First-principles data

Mg and Ti co-doped wurtzite AlN (16.7% and 16.7% of cation sites, respectively), (0001) thin film, +2% epitaxial strain, one Al32Mg8Ti8N48 SQS supercell, lowest unconstrained path found for ferroelectric switching of 48 f.u.
functional: r2SCAN+rVV10
remark: not checked against measurements
switching barrier: 60.8 meV per formula unit

cubic gallium phosphide, N replacing P adjacent to the Ga vacancy, charge -3, atom: Ga with 1 N at 1.91 Å and 3 P at 2.42 Å, 1.9 Å from the defect
functional: PBEsol ΔSCF on r2SCAN geometries
remark: such values missed their lab check, which had only other elements; one k-point can split like atoms by about 0.3 eV
core-level Ga 2p binding-energy shift (relative to the perfect crystal): -0.85 eV